Calculated properties

With DFT-r2SCAN, we obtain for Hg2MgSe2Te (Immm) (remark: without LO-TO splitting) a highest phonon wavenumber at q = 0 (without LO–TO splitting) of 174 cm-1.
With DFT-HSE06, we obtain for Ta2Li (P21/m) an atomic volume of 18.0 Å3/atom.
Calculations on Tl4CuAg3S4 (I-42m) with SCAN+rVV10 (remark: doubtful: it includes the strain energy of another functional's geometry) yield an alloy formation enthalpy from the P4/nmm parent compounds TlCuS and TlAgS of 16.61 meV atom⁻¹.
Calculations on Cu3In (I4/mmm) with r2SCAN+rVV10 yield a formation energy per atom of 0.01 eV/atom.
With MACE-MPA-0 (machine-learned potential), we obtain for Ac4N2Se3 (C2/m) (remark: doubtful: it relaxed to a cell whose proportions differ from the given one's by over 8%) an atomic volume of 29.8 Å3/atom.
Calculations on RbScSnBr6 (P312) with MACE-MPA-0 (machine-learned potential) yield a stiffness matrix element C44 of 4.30 GPa, a Poisson's ratio (Voigt–Reuss–Hill average) of 0.321, a longitudinal wave velocity of the polycrystalline aggregate of 2.127 km/s, an aggregate shear-wave velocity V_S of 1.091 km/s and a θ_D from the mean sound velocity of 105.0 K.
With HSEsol, we obtain for LaNiZnGa2 (I-4m2) a mean density of states in a window of roughly ±0.2 eV centred on E_F of 0.555 states/eV per atom.
With DFT-r2SCAN, we obtain for CrB-type tungsten monoboride a mean density of states in a window of roughly ±0.2 eV centred on E_F of 0.374 states/eV per atom and an average Fermi velocity of 6.866 10⁵ m/s.
With DFT-HSE06, we obtain for V3P (Pm-3n) a formation energy per atom of -0.82 eV/atom.
With DFT-r2SCAN, we obtain for Cu2SiSeTe2 (Cmc2_1) a direction-averaged hole mass m_h (harmonic mean) of 0.520 m_e.
With DFT-HSE06, we obtain for VW2N3 (P-62c) a mean density of states in a window of roughly ±0.4 eV centred on E_F of 0.406 states/eV per atom.
With DFT-PBEsol, we obtain for Cu2ZnGeTe4 (I-4) (under biaxial strain of -0.5% in the (001) plane) a strain energy per atom of 0.277 meV atom⁻¹ and an avg. in-plane stress (+ = tension) of -0.338 GPa.
With SCAN+rVV10, we obtain for Al2AsSb (P-4m2) (-2.4% biaxial strain in the (001) plane) a strain energy per atom of 9.979 meV atom⁻¹ and an avg. in-plane stress (+ = tension) of -2.636 GPa.
Calculations on Au2GeSb (R-3m) with DFT-PBEsol (remark: without LO-TO splitting) yield a highest phonon wavenumber at q = 0 (without LO–TO splitting) of 144 cm-1.
Calculations on Ba4AsBrCl4 (Cm) with LAK (remark: doubtful: it includes the strain energy of another functional's geometry) yield a formation energy per atom of -2.52 eV/atom.
With DFT-HSE06, we obtain for ScTiRu (P-62m) an atomic volume of 17.7 Å3/atom.